Computed values

With PBEsol ΔSCF on r2SCAN+rVV10 geometries, we obtain for a Hf atom (bonded to 12 C) of intact adsorbed HfCp2Me2 on surface-hydroxylated m-HfO₂(1̄11) (2.3 OH_t and 2.3 OH_br per nm²) (coverage 0.76 × 10¹⁴ cm⁻²) (remark: its lab check passed, but had no case like this; less sure for a transition metal in a compound) a Hf 4f7/2 core-level shift with respect to the substrate line of -0.20 eV.
Calculations on the aqueous cleavage of the Ge-O bond of Ge(OH)3-OGe(OH)3 (a cluster model of GeO2) by HF (6 further explicit waters, etchant at 1 mol/L, associative path) with ωB97M-V/SMD//B3LYP-D4 (remark: this method missed its lab check) yield a free energy of activation ΔG_act (25 °C, max. rise from reactants or any prior minimum) of 19.9 kJ/mol, a common logarithm of the transition-state theory (TST) rate per bond per second in 1 molar etchant at 25 °C of 9.3 and a dilute-limit log k at 25 °C (k = second-order Eyring rate constant per bond in M⁻¹ s⁻¹) of 9.3.
Calculations on a Si vacancy near the interface of HfO2 on Si(001) (3.0 Å into the Si from interface 2, the lower (001) face of Si against HfO2, at a site bonded to 4 Si) with r²SCAN (remark: one site in one model; one charge is only metastable; a nearby site is lower; a lower state of another sort isn't counted; not converged with the cell's size; the same calculation in HSE06 missed its lab check) yield a defect level (+2/+1) above E_V of silicon of -0.28 eV.
With RPBE on rescaled r2SCAN geometries, we obtain for a C interstitial defect (Cᵢ) in NbSi₂ [P6₂22, hexagonal] (energetically preferred site, surrounded by 4 Si, C chemical potential set by diamond) (remark: not checked against measurements) a solution energy E_sol excluding zero-point energy of 2.78 eV.
With DD-RSH-CAM, we obtain for interstitial Pd in tetragonal BaTiO3 [P4mm] (remark: the perfect host is probably unstable at 0 K; not converged with the cell's size; a lower state may be missing; less sure for a partly filled d or f shell; this method missed its lab check) a (4+/2+) defect level above the top of the valence band of 0.57 eV and a (4+/2+) defect level below the bottom of the conduction band of 3.74 eV.
Calculations on the reaction O-H* + O-AlCl2* → (O)2AlCl* + HCl (later ligand exchange; following O-H* + AlCl3 → O-AlCl2* + HCl; the grafted Al is bonded to one O and one OH of the surface) on hydroxyl-terminated hexagonal La₂O₃(0001) with a surface OH density of 10.0 nm⁻² (A = 1.20 nm² per surface cell) with r2SCAN+rVV10 (remark: this method missed its lab check on barriers; the initial surface has a lower form; the products lie above the transition state; the saddle covers only part of the step) yield an activation energy of 0.26 eV.
With r2SCAN on r2SCAN+rVV10 cells, we obtain for organosilicate glass (SiCOH) with one methyl group to three Si (remark: the glass is a bond-switching model) a static dielectric constant of 3.27 and an electronic dielectric constant of 2.07.
With GGA-PBEsol, we obtain for Hf₀.₅Zr₀.₅O₂ (polar orthorhombic, No. 29) doped with Y and W on 6.25% and 3.12% of the cation sites respectively (stress-free, single Zr₁₅Hf₁₄Y₂WO₆₄ special quasirandom structure, collective polarization reversal through the nonpolar tetragonal intermediate) (remark: the same calculation in r2SCAN+rVV10 missed its lab check; real films switch at far lower fields) an ideal coercive field from the steepest point of the switching energy profile, forward of 11.9 MV/cm and an intrinsic coercive field from the maximum slope of the switching path, backward of 11.0 MV/cm.